First-principles data

At the DFT-PBEsol level, SrGeS2 (space group R-3m, #166) (remark: without LO-TO splitting) shows a highest Γ-point phonon frequency of 252 1/cm. At the PET-OMAD-S (machine-learned potential) level, GeTiO4 (space group P2/c, #13) (remark: without LO-TO splitting) shows a highest Γ-point phonon frequency of 777 1/cm.